DFT results

InSn3Se4 (P4/mmm), neutral Se vacancy (next to 4 In and 2 Sn), 32-atom cell, from the pure elements | PBEsol | E<sub>f</sub>: 1.61 eV
D022 niobium trialuminide, neutral Nb<sub>Al</sub> defect (site 2 of 2), 36-atom host supercell, Nb-rich regime | MACE-MPA-0 (machine-learned potential) | E<sub>f</sub>: 1.06 eV
TiW3N4 (Imm2), neutral N vacancy (next to 2 Ti and 4 W), 32-atom cell, from the pure elements | PET-OMat-S (machine-learned potential) | E<sub>f</sub>: 1.98 eV
Ta<sub>3</sub>Ru<sub>2</sub>Al (No. 123), neutral v<sub>Ru</sub> defect, 24-atom cell, chemical potentials of the pure elements | r²SCAN | E<sub>f</sub>: 2.47 eV
Sr<sub>2</sub>MgPd<sub>3</sub>Ge<sub>4</sub> (No. 115), neutral Mg<sub>Ge</sub> defect (site 1 of 3), 30-atom cell, chemical potentials of the pure elements | PBEsol | E<sub>f</sub>: 0.01 eV
Zr5C4N (Immm), neutral C vacancy (site 2 of 2), 30-atom cell, from the pure elements | optB86b-vdW (remark: doubtful: it includes the strain energy of another functional's geometry) | E<sub>f</sub>: 1.45 eV
Ba<sub>4</sub>PBiO (No. 107), neutral v<sub>P</sub> defect, 35-atom cell, chemical potentials of the pure elements | MACE-MPA-0 (machine-learned potential) | E<sub>f</sub>: 2.77 eV
YOs<sub>2</sub>Si<sub>2</sub> (No. 139), neutral Os<sub>Si</sub> defect, 25-atom cell, chemical potentials of the pure elements | HSE06 (remark: doubtful: it includes the strain energy of another functional's geometry) | E<sub>f</sub>: 2.87 eV
Co<sub>6</sub>NiSi<sub>7</sub> (No. 12), neutral v<sub>Co</sub> defect (site 2 of 3), 28-atom cell, chemical potentials of the pure elements | PBEsol | E<sub>f</sub>: 0.62 eV
Zr3NiCu2Al3 (P31m), neutral Cu interstitial, 27-atom cell, from the pure elements | OFR2 (remark: doubtful: it includes the strain energy of another functional's geometry) | E<sub>f</sub>: 2.53 eV
La<sub>2</sub>TaNbO<sub>8</sub> (No. 5), neutral Ta<sub>i</sub> defect, 24-atom cell, chemical potentials of the pure elements | PBEsol | E<sub>f</sub>: 3.66 eV
AgCuTl<sub>2</sub>Cl<sub>6</sub> (No. 139), neutral v<sub>Cl</sub> defect (site 2 of 2), 30-atom cell, chemical potentials of the pure elements | r²SCAN (remark: doubtful: the cell's symmetry or starting geometry may have kept it from a lower structure) | E<sub>f</sub>: 1.17 eV
KTaO3 (Pm-3m), neutral O interstitial, 40-atom cell, from the pure elements | PBEsol | E<sub>f</sub>: 1.80 eV
CaLa<sub>2</sub>Cu<sub>4</sub>Si<sub>4</sub> (No. 71), neutral v<sub>Si</sub> defect (3-fold site), 33-atom cell, chemical potentials of the pure elements | r²SCAN | E<sub>f</sub>: 2.30 eV
Cd3Zn2SeTe4 (R3m), neutral Zn vacancy (site 1 of 2), 40-atom cell, from the pure elements | LDA (remark: doubtful: it includes the strain energy of another functional's geometry) | E<sub>f</sub>: 2.28 eV
HfTi<sub>2</sub>VSi<sub>8</sub> (No. 1), neutral vanadium on the silicon site (next to 2 Hf, 2 Si, 2 Ti and 2 V), 36-atom cell, chemical potentials of the pure elements | r²SCAN | E<sub>f</sub>: 0.64 eV
CdHgSTe (No. 24), neutral Hg<sub>S</sub> defect, 32-atom cell, chemical potentials of the pure elements | r²SCAN | E<sub>f</sub>: 2.14 eV
InGaSb<sub>2</sub> (No. 160), neutral Sb<sub>Ga</sub> defect (site 1 of 2), 32-atom cell, chemical potentials of the pure elements | r²SCAN | E<sub>f</sub>: 1.67 eV
MoCo3Si5 (I-4m2), neutral Co interstitial, 36-atom cell, from the pure elements | HSE06 (remark: doubtful: it includes the strain energy of another functional's geometry) | E<sub>f</sub>: -0.20 eV
MgY<sub>3</sub>Zn<sub>4</sub> (No. 166), neutral v<sub>Zn</sub> defect (8-fold site), 32-atom cell, chemical potentials of the pure elements | r2SCAN+SOC (remark: doubtful: it includes the strain energy of another functional's geometry) | E<sub>f</sub>: 1.24 eV
TaPtAl (No. 216), neutral Al<sub>Pt</sub> defect, 24-atom cell, chemical potentials of the pure elements | LDA (remark: doubtful: it includes the strain energy of another functional's geometry) | E<sub>f</sub>: 5.05 eV
Ta<sub>2</sub>Mo<sub>3</sub>CrC<sub>6</sub> (No. 156), neutral C<sub>i</sub> defect, 48-atom cell, chemical potentials of the pure elements | r2SCAN+SOC | E<sub>f</sub>: 0.20 eV
YScAgIn (No. 216), neutral v<sub>Sc</sub> defect, 32-atom cell, chemical potentials of the pure elements | PBEsol | E<sub>f</sub>: 1.95 eV
CuB2SnO6 (P-1), neutral O vacancy (V_O) (site 2 of 3), 30-atom supercell, elemental reference states | vdW-DF-cx (remark: doubtful: it includes the strain energy of another functional's geometry) | E<sub>f</sub>: 5.04 eV